Calculated properties

clean (100) surface of germanium with p(2×2) ordering of buckled dimers, surface Ge atom (bonded to 4 Ge, and to Al of the adsorbate; 1.6 Å below the adsorbate-free surface's top heavy atom) beside intact adsorbed AlMe3, areal coverage of 0.78 per square nanometer by r2SCAN on r2SCAN+rVV10 geometries (remark: at best metastable, as a reacted form is lower) → Bader charge of Ge (ground state) -0.43 e, Bader charge of Ge (with the core hole, counting its charge) -0.68 e
Al(CH3)3F* dissociation to Al(CH3)3* + F* at the (111) surface of platinum by optB88-vdW//rev-vdW-DF2 (remark: this method puts whole depositions too far uphill; a bond is so stretched that an adsorbate may be little more than its pieces) → reaction energy (each species adsorbed separately) 1.67 eV
sinoite (Si2ON2), P_N defect by r2SCAN meta-GGA (remark: this charge state isn't settled) → Bader charge of the P atom (defect charge -4) -1.81 e
RuCl2(CO)3* on Al/Ru-terminated RuAl(110) by detailed balance with unit sticking on optB88-vdW//rev-vdW-DF2 (remark: the same calculation in rev-vdW-DF2 missed its lab check on binding energies) → log10 of the desorption rate constant in s⁻¹ (200 °C) -30.0, log10 of the desorption rate constant in s⁻¹ (300 °C) -21.3, log10 of the desorption rate constant in s⁻¹ (400 °C) -15.3
unsupported 8-cation-layer (101) slab cleaved from ferroelectric o-ZrO2 (Pca21), polar axis along c, 3 O replaced by NH on each surface per 37 Å² cell by LDA on r2SCAN+rVV10 geometries (remark: not checked against measurements) → energy of the crystal that it was cut from relative to the bulk monoclinic (P21/c) phase 40.1 meV per cation
4H-SiC, Si_C–Si_C center, 4H polytype, charge +1, spin 1/2, on the hexagonal site of C and the hexagonal site of C, about Cs symmetry, nucleus: C with 4 Si at 1.87 to 1.90 Å, 3.22 Å from the atom with the most spin, mean of 2 alike by HSE06 hybrid DFT → isotropic ¹³C hyperfine coupling a 16.4 MHz, axial ¹³C hyperfine coupling b (A∥ = a + 2b) 10.2 MHz, net spin on the atom (in its Voronoi cell) 0.088 electrons, net s spin on the atom (in its PAW sphere) 0.004 electrons, net p spin on the atom (in its PAW sphere) 0.055 electrons
a-GaZnO (Ga:Zn = 5:1), O atom (bonded to 2 Ga and 1 Zn; 3.79 Å from the defect) at an O vacancy with one H 2.4 Å away (charge -1; as H on metal; the missing O was bonded to 3 Ga; the metals nearest to the vacant site are Ga at 1.5 Å, Ga at 1.7 Å, Ga at 2.1 Å, Ga at 3.1 Å and Zn at 3.4 Å) by LAK on r2SCAN geometries (remark: such values missed their lab check; a learned potential made the glass; metals trap two of the electrons) → quadrupole coupling C_Q of ¹⁷O 5.51 MHz
α-cristobalite SiO2(101) terminated by 4.9 non-geminal single silanol groups per nm², reaction O-Mn(iPr-amd)* + H2O → O-Mn(OH)* + HiPr-amd (co-reactant's ligand exchange; following O-H* + Mn(iPr-amd)2 → O-Mn(iPr-amd)* + HiPr-amd; the grafted Mn is bonded to one O and one OH of the surface; iPr-amd = N,N'-diisopropylacetamidinato), 1.63 nm² slab cell by transition-state theory on r2SCAN+rVV10 (remark: this method missed its lab check on barriers; a higher saddle may lie on the way; a lower path may exist; the products lie above the transition state; the saddle may be that of another motion) → log10 of the rate of crossing the barrier in s⁻¹ (from the gas at 1 Torr, per free site, 100 °C) 4.9, log10 of the rate of crossing the barrier in s⁻¹ (from the gas at 1 Torr, per free site, 200 °C) 4.6, log10 of the rate of crossing the barrier in s⁻¹ (from the gas at 1 Torr, per free site, 300 °C) 4.3, log10 of the rate of crossing the barrier in s⁻¹ (from the gas at 1 Torr, per free site, 400 °C) 4.2, log10 of the rate constant of crossing the barrier in s⁻¹ (from the adsorbed state, 100 °C) 5.7, log10 of the rate constant of crossing the barrier in s⁻¹ (from the adsorbed state, 200 °C) 7.6
gaseous Ru(CO)4(CNMe), name: tetracarbonyl(methyl isocyanide)ruthenium by binary-encounter-Bethe (BEB) theory on G0W0 levels//ωB97X-D3(BJ) (remark: not checked against measurements) → peak total electron-impact ionization cross section 25.1 Å², electron energy at the peak of the ionization cross section 84 eV
a-InGaO (In:Ga = 2:1), In atom (with a share of the trapped electrons; neighbours O at 2.12, 2.25, 2.27 and 2.29 Å; nearest metal Ga at 2.75 Å; 1.97 Å from the defect) at an O vacancy holding one H (charge -1; as H on metal; the missing O was bonded to 2 In and 1 Ga; nearest metals Ga at 1.5 Å, In at 2.0 Å, In at 2.6 Å, In at 3.2 Å and Ga at 3.2 Å) by r2SCAN meta-GGA (remark: a learned potential made the glass; it may ionize in a larger cell; metals trap two of the electrons, and in HSE06 such forms are almost never as stable as charge +1) → gain of s electrons in the atom's sphere (relative to the same atom without the defect) 0.15
a-InGaO (In:Ga = 1:2), Ga atom (bonded to 4 O at 1.85 to 1.88 Å), defect-free, melt-quenched sample 8 by LAK on r2SCAN geometries (remark: such values missed their lab check; a learned potential made the glass) → quadrupole coupling C_Q of ⁷¹Ga 12.4 MHz
monolayer GaSe on a polar monolayer of α-In2Se3-type Al2Se3, 1×1 on 1×1 cells, the polar layer strained to fit, the polar layer's dipole away from GaSe, which lies on its sixfold side by optB86b-vdW (remark: not checked against measurements) → valence band maximum relative to the vacuum above -5.863 eV, conduction band minimum relative to the vacuum above -4.937 eV